Simulation summary

(VO)2P2O7 [Pbcn] (at 300 K) was studied in r²SCAN+U, where its median mean free path of heat-carrying phonons equals 60 nm, its κ-weighted median phonon speed equals 3.7 km s⁻¹ and its median lifetime of heat-carrying phonons equals 13 ps.
Within r²SCAN+U, Bi$_{2}$FeTiO$_{6}$ [P1, no. 1] (at a temperature of 300 K) is found to have a median mean free path of heat-carrying phonons of 21 nm, a κ-weighted median phonon speed of 2.1 km s⁻¹ and a median lifetime of heat-carrying phonons of 8.3 ps.